With PBEsol, we obtain for intermetallic MnFeCo₂ (space group I4̄m2, tetragonal) (remark: doubtful) a ΔHf of 0.0 eV/atom.

Calculations on La₃Al₄GaSnO₁₄ (space group C2, monoclinic) with MACE-MPA-0 (machine-learned potential) yield a ΔHf of -3.1 eV/atom.